- Ag1 Fe2 S3(010) (P2_1/c, no. 14), slab thickness = 9.2 Å: DFT (PBEsol) (remark: doubtful) near-Fermi-level density of states (DOS, window half-width ≈ 0.2 eV) 0.466 states/eV per atom, maximum site-projected spin moment 2.404 μB
- CdI2-type TiTe2: DFT (PBEsol) near-Fermi-level density of states (DOS, window half-width ≈ 0.2 eV) 0.492 states/eV per atom, average v_F 4.110 10⁵ m/s
- PtPd2Al (I4/mcm), (101) surface, 11.1 Å film: HSE06 hybrid DFT near-Fermi-level density of states (DOS, window half-width ≈ 0.2 eV) 0.384 states/eV per atom
- Ag3 Pt2(101) (I4/mmm, no. 139), slab thickness = 8.3 Å: HSE12 near-Fermi-level density of states (DOS, window half-width ≈ 0.2 eV) 0.255 states/eV per atom
- Au1 Mg3 Pd2 Sc3, (10-10) slab, approximately 12 Å thick, indexed in the unit cell of the ordered structure: optB86b-vdW near-Fermi-level density of states (DOS, window half-width ≈ 0.2 eV) 0.889 states/eV per atom
- Ag3 Ca2 In2(100) (C2/m, no. 12), slab thickness = 10.2 Å: r2SCAN meta-GGA near-Fermi-level density of states (DOS, window half-width ≈ 0.2 eV) 0.563 states/eV per atom
- Ni3Cu2Al (P-3m1), (0001) surface, 18.5 Å film: DFT (PBEsol) near-Fermi-level density of states (DOS, window half-width ≈ 0.2 eV) 0.904 states/eV per atom
- Ag1 Sr2 Zn1 (Amm2, no. 38): MS0 near-Fermi-level density of states (DOS, window half-width ≈ 0.2 eV) 0.670 states/eV per atom, average v_F 4.473 10⁵ m/s
- Mg1 Ni2 P2(100) (I4/mmm, no. 139), slab thickness = 11.5 Å: r2SCAN meta-GGA near-Fermi-level density of states (DOS, window half-width ≈ 0.2 eV) 0.400 states/eV per atom
- Pt5 Rh1 (P4/mmm, no. 123): r²SCAN+SOC near-Fermi-level density of states (DOS, window half-width ≈ 0.2 eV) 1.626 states/eV per atom
- L12 FePd3(311), slab thickness = 5.8 Å: HSE03 (remark: doubtful: the cells may be in different spin or electronic states, so their differences needn't come from the stated change) near-Fermi-level density of states (DOS, window half-width ≈ 0.2 eV) 0.442 states/eV per atom, spin polarisation near the Fermi level -37.48 %, maximum site-projected spin moment 3.873 μB
- Pd2 Sn3 (P6_3/mmc, no. 194): r²SCAN+SOC near-Fermi-level density of states (DOS, window half-width ≈ 0.2 eV) 0.312 states/eV per atom
- LaSnSe (I4/mmm), (100) surface, 8.4 Å film: DFT (PBEsol) near-Fermi-level density of states (DOS, window half-width ≈ 0.2 eV) 0.618 states/eV per atom
- HfCu2 (P6/mmm): r²SCAN+SOC near-Fermi-level density of states (DOS, window half-width ≈ 0.2 eV) 0.459 states/eV per atom, average v_F 4.789 10⁵ m/s
- cubic CaAuBi: HSE12s near-Fermi-level density of states (DOS, window half-width ≈ 0.2 eV) 0.068 states/eV per atom
- Al4 Ni3 Ru2 Ti1, (110) slab, about 8 Å thick, with silicon in place of the outermost aluminum: DFT (PBEsol) near-Fermi-level density of states (DOS, window half-width ≈ 0.2 eV) 0.645 states/eV per atom